According to r2SCAN on HSE06 geometries, an oxygen monovacancy next to an oxygen monovacancy (VO–VO) in monoclinic zirconia [P21/c, no. 14] (charge +1, spin 1/2, on the O site with 4 Zr at a mean 2.21 Å and the O site with 3 Zr at a mean 2.09 Å, about C1 symmetry, nucleus: Zr with 6 O at 2.05 to 2.18 Å, 4.14 Å from the atom with the most spin) (remark: hardly checked against measurements for such a metal; the orbital term is left out, and may be large; the isotropic part lacks core polarization; in a test radical the isotropic part was over 25% off the all-electron value) has an anisotropic component (A∥ − A_iso)/2 of the ⁹¹Zr hyperfine tensor of -8.71 MHz.